Within r2SCAN+rVV10, atomic H adsorbed on bare Cu(110) (coverage 0.93 per nm²) is found to have a shortest bond from adsorbate H to surface Cu of 1.63 Å.